Simulation summary

When S4SbZr [C2/m] is calculated with r2SCAN+rVV10, the resistivity–mean free path product along the worst axis is 123 ×10⁻¹⁶ Ω m².
We ran DFT-r2SCAN on Hf2CuGe4 [Cmcm] and found that its resistivity–mean free path product along the worst axis is 46.7 ×10⁻¹⁶ Ω m².
When WRh2Pt [Amm2] is calculated with DFT-r2SCAN, the resistivity–mean free path product along the worst axis is 24.8 ×10⁻¹⁶ Ω m².
When intermetallic Mg6Pt2In [Immm] is calculated with DFT-r2SCAN, the resistivity–mean free path product along the worst axis is 18.3 ×10⁻¹⁶ Ω m².
When SrScSn [P4/nmm] is calculated with DFT-r2SCAN, the resistivity–mean free path product along the worst axis is 431 ×10⁻¹⁶ Ω m² and the current spin polarisation P is 100 %.
We ran DFT-r2SCAN on intermetallic LaY3Al8 [R3m] and found that its resistivity–mean free path product along the worst axis is 23.4 ×10⁻¹⁶ Ω m².
We ran DFT-r2SCAN on intermetallic LaYPd3 [Cmcm] and found that its resistivity–mean free path product along the worst axis is 31.6 ×10⁻¹⁶ Ω m².
When intermetallic NbNiPt2 [Pmmn] is calculated with DFT-r2SCAN, the resistivity–mean free path product along the worst axis is 28.5 ×10⁻¹⁶ Ω m².